Computed values

formula; symmetry; case; method; electronic density of states near the Fermi level (within about 0.4 eV) [states/eV per atom]
ZrPd6Ga; P4/mmm; -; BEEF-vdW; 0.405
Nb2Cr3Si; P6_3/mmc; Ge dopant on a Si site, substitution level 1/6; DFT-HSE06; 0.322